Computed values

## pyridine adsorbed on bare Cu2O(111), coverage 0.81 per nm², intact
r2SCAN+rVV10 results
adsorbate charge state from Bader charge analysis (net charge, electron gain negative): 0.10 e
E_vac(after adsorption) − E_vac(before adsorption): -1.27 eV

## CH3O_ads → HCHO_ads + H_ads on silicon-terminated TiSi2(111) with the C54 structure
harmonic transition-state theory on RPBE//rev-vdW-DF2 results
log10 of the rate constant of the forward reaction in s⁻¹ at 200 °C: 0.1
log10 of the rate constant of the forward reaction in s⁻¹ at 300 °C: 2.3
log10 of the rate constant of the forward reaction in s⁻¹ at 400 °C: 3.8
log₁₀(k_−1/s⁻¹), reverse step, per site with θ = 1 for each reacting adsorbate, T = 300 °C: 7.1

## [Ni(NH2OH)(H2O)5]²⁺ + NH2OH ⇌ [Ni(NH2OH)2(H2O)4]²⁺ + H2O in water, ligand, in any protonation state: hydroxylamine
ωB97M-V/C-PCM//B3LYP-D4 with no outer waters results
remark: the same calculation in ωB97M-V/SMD missed its lab check
log10 of the association constant at 25 °C: 2.6

## nitrogen incorporated in place of oxygen in an amorphous In-Zn-O network (In-to-Zn ratio of 1 to 1), O site with bonds to Zn (1.86, 1.88 Å) and In (2.07 Å) before defect formation, ε_F at the CBM, μ = ½E(N2) and ½E(O2)
r2SCAN meta-GGA results
remark: a learned potential made the glass; not checked against measurements, and a related check on crystals missed; a single hole may be bound too weakly; one site in one model
E_f (q = 0): 4.21 eV